Simulation summary

MACE-MPA-0 (machine-learned potential) predicts that RbBiO₂ (rubidium bismuth oxide) (C2/c) has a formation enthalpy of -1.49 eV atom⁻¹. HISS predicts that ordered Hf₁.₅Ti₁.₅In (C222) has a computed E_gap of 0.00 eV.